First-principles data

crystal & space group & system & theory & remark & result \\
\hline
ScPdCuSn intermetallic & F$\bar{4}$3m, cubic & - & HSE12s & - & lowest q = 0 optical phonon frequency ν$_{opt}$ (minus sign if imaginary) 102.0 cm⁻¹ \\
KTaF$_{6}$ (potassium hexafluorotantalate) & R$\bar{3}$m, rhombohedral & - & r2SCAN meta-GGA & doubtful: two programs disagree under PBEsol & lowest q = 0 optical phonon frequency ν$_{opt}$ (minus sign if imaginary) -47.10 cm⁻¹ \\
HgCN$_{2}$ (mercury(II) cyanamide) & P2$_{1}$/c, monoclinic & +3% biaxial strain in the (010) plane, other dimensions held & r²SCAN+rVV10 & - & lowest q = 0 optical phonon frequency ν$_{opt}$ (minus sign if imaginary) 29.84 cm⁻¹ \\
MgSnF$_{6}$ (magnesium hexafluorostannate) & R$\bar{3}$, rhombohedral & - & PET-OMat-S (machine-learned potential) & - & lowest q = 0 optical phonon frequency ν$_{opt}$ (minus sign if imaginary) 77.39 cm⁻¹ \\
3R-MoS2 & R3m & +1% uniaxial strain along [1-100] & GFN1-xTB (tight binding) & doubtful: it relaxed to a cell whose proportions differ from the given one's by over 8% & lowest q = 0 optical phonon frequency ν$_{opt}$ (minus sign if imaginary) 236.4 cm⁻¹ \\
CaPbSe$_{2}$ (calcium lead selenide) & R$\bar{3}$m, rhombohedral & - & r2SCAN meta-GGA & - & lowest q = 0 optical phonon frequency ν$_{opt}$ (minus sign if imaginary) 57.64 cm⁻¹; isotropic average of the lattice thermal conductivity tensor at room temperature 1.684 W/mK; lattice thermal conductivity perpendicular to the c axis at room temperature 1.652 W/mK; lattice thermal conductivity in the c direction at room temperature 1.748 W/mK; directionally averaged lattice thermal conductivity at room temperature without isotope scattering 1.696 W/mK \\
InGa$_{5}$B$_{2}$P$_{8}$ & R3m, rhombohedral & - & r2SCAN meta-GGA & - & lowest q = 0 optical phonon frequency ν$_{opt}$ (minus sign if imaginary) 41.59 cm⁻¹ \\
Cd$_{4}$HgSe$_{5}$ (cadmium mercury selenide) & I$\bar{4}$, tetragonal & - & Stillinger-Weber (force field) & - & lowest q = 0 optical phonon frequency ν$_{opt}$ (minus sign if imaginary) 82.18 cm⁻¹ \\
Rb$_{2}$CsNbS$_{4}$ (rubidium cesium niobium sulfide) & I$\bar{4}$2m, tetragonal & - & DFT (PBEsol) & - & lowest q = 0 optical phonon frequency ν$_{opt}$ (minus sign if imaginary) 17.01 cm⁻¹; relative permittivity ε$_{r}$ (electronic contribution, averaged over directions) 3.191; direction-averaged n(0) 1.786; extraordinary minus ordinary refractive index -0.054 \\
BaCaAu$_{2}$Zn$_{2}$ intermetallic & P$\bar{3}$m1, trigonal & - & HSE06 hybrid DFT & - & lowest q = 0 optical phonon frequency ν$_{opt}$ (minus sign if imaginary) 53.46 cm⁻¹ \\
Sr$_{3}$CaSe$_{8}$ (strontium calcium selenide) & P2, monoclinic & +2.4% uniaxial strain along [001], other dimensions held & PET-MAD-S 1.6+D3(BJ) (machine-learned potential) & - & lowest q = 0 optical phonon frequency ν$_{opt}$ (minus sign if imaginary) 48.68 cm⁻¹ \\
CsScSSe & R3m, rhombohedral & - & DFT (PBEsol) & - & lowest q = 0 optical phonon frequency ν$_{opt}$ (minus sign if imaginary) 66.10 cm⁻¹; relative permittivity ε$_{r}$ (electronic contribution, averaged over directions) 6.595; isotropic average of the lattice thermal conductivity tensor at room temperature 2.901 W/mK; lattice thermal conductivity perpendicular to the c axis at room temperature 3.202 W/mK; lattice thermal conductivity in the c direction at room temperature 2.300 W/mK; directionally averaged lattice thermal conductivity at room temperature without isotope scattering 2.923 W/mK \\